Calculated properties

## amorphous zinc magnesium indium oxide (Mg/(Zn+Mg+In) = 0.3, In/(Zn+Mg+In) = 0.29)
r2SCAN with HSE06's shift results
remark: a learned potential made the glass
n (λ = 633 nm): 2.002

## amorphous H49Si40N11 at 1.801 g/cm³
r2SCAN with HSE06's shift results
remark: a learned potential made the glass; this method failed a lab check: refractive index
n (λ = 633 nm): 2.507